First-principles data

formula; system; method; remark; result
indium diffusion along the (112̄1)[11̄00] symmetric tilt grain boundary in hexagonal close-packed ruthenium; -; r2SCAN meta-GGA; this method missed its lab check; "Em(In_Ru–V_Ru) along [11̄00] 1.90 eV; Em(In_Ru–V_Ru) along [112̄6̄] 1.91 eV"
wurtzite BeO; boron at the beryllium position, total spin moment of 0 μB in the +1 charge state and 1 μB in the 0 charge state; r2SCAN meta-GGA; "one charge is never the lowest (negative U); this method missed its lab check"; "(0/+1) CTL above the VBM 7.20 eV; (0/+1) CTL below the CBM 1.36 eV"